DFT results

With the learned potential PET-MAD (on structures that it relaxed and DFT didn't), we obtain for lithium hydroxide (LiOH) (P4/nmm, no. 129) (ion: Li, by: vacancy) a migration barrier for Li by vacancies, by a learned potential of 0.38 eV and a migration barrier for Li by vacancies in all three directions, by a learned potential of 0.40 eV.